First-principles data

free-standing (001) slab of monoclinic (P21/c) ZrO2 with 6 cation layers, 1×2 cell, bare by r2SCAN+rVV10 (remark: not checked against measurements; the k-mesh can miss a band edge) → ionisation energy (mean of both faces) 7.92 eV, electron affinity (mean of both faces) 3.60 eV, computed band gap (counting any surface states) 4.3 eV
freestanding (011)-oriented HfO2 thin film 8 cation layers thick, cut from the ferroelectric orthorhombic Pca2_1 phase, polar axis c, with 1 × (3 O replaced by 2 N) on each face per 37 Å² cell by HSE06 on r2SCAN+rVV10 geometries (remark: this method missed its lab check; the k-mesh can miss a band edge) → ionisation energy (from the bulk band edge, polarization's positive face) 6.44 eV, ionisation energy (from the bulk band edge, polarization's negative face) 7.69 eV
freestanding (001)-oriented Hf0.5Zr0.5O2 thin film 2 cation layers thick, cut from the ferroelectric orthorhombic Pca2_1 phase, polar axis c, Hf and Zr in alternate planes, with 2 H2O taken up on each face per 26 Å² cell by HSE06 on r2SCAN+rVV10 geometries (remark: not checked against measurements; it may have no barrier to the lower form; sensitive to the arrangement of H; only metastable; the k-mesh can miss a band edge) → ionisation energy (polarization's positive face) 6.16 eV, ionisation energy (polarization's negative face) 6.53 eV, electron affinity (polarization's positive face) 0.72 eV, electron affinity (polarization's negative face) 1.10 eV, computed band gap (counting any surface states) 5.4 eV